Calculated properties

rhombohedral ordered Sc0.5In0.5N (R-3m) by PBEsol -> c13 102.2 GPa, c33 358.8 GPa, c44 85.81 GPa
tetragonal Ga2CuIn (P4/mmm) by PBEsol -> c13 62.86 GPa, c33 70.07 GPa, c44 0.75 GPa, direction-averaged Drude plasma frequency 10.67 eV, ħω_p,ab 10.55 eV, ωp ∥ c 10.89 eV
ScTaS2 (P-3m1) by PBE -> c13 98.87 GPa, c33 277.6 GPa, c44 142.6 GPa, νH 0.251, polycrystalline longitudinal sound velocity 5.890 km s⁻¹, polycrystalline transverse sound velocity 3.396 km s⁻¹
tetragonal Be2Cd3S4Te (I-4m2) by PBEsol -> c13 56.53 GPa, c33 96.24 GPa, c44 13.39 GPa, νH 0.374, polycrystalline longitudinal sound velocity 4.412 km s⁻¹, polycrystalline transverse sound velocity 1.982 km s⁻¹
Al2AsSb (P3m1) by LDA -> c13 32.97 GPa, c33 132.1 GPa, c44 26.10 GPa, νH 0.280, Vickers hardness predicted by an empirical model 4.950 GPa, polycrystalline longitudinal sound velocity 5.130 km s⁻¹
trigonal Zn2PI (P3m1) by PBE+D3(BJ) -> c13 7.93 GPa, c33 46.50 GPa, c44 3.93 GPa, νH 0.326
rhombohedral Cs2FI (R-3m) by vdW-DF-cx -> c13 13.29 GPa, c33 29.67 GPa, c44 13.12 GPa
trigonal InAl2As3 (P3m1) by PBEsol -> c13 35.96 GPa, c33 128.1 GPa, c44 29.99 GPa, νH 0.278, Vickers hardness predicted by an empirical model 5.185 GPa, polycrystalline longitudinal sound velocity 5.024 km s⁻¹
Ge3Si3N8 (R-3m) by PBEsol -> c13 85.33 GPa, c33 638.6 GPa, c44 180.6 GPa, νH 0.194, Vickers hardness predicted by an empirical model 31.01 GPa, polycrystalline longitudinal sound velocity 10.00 km s⁻¹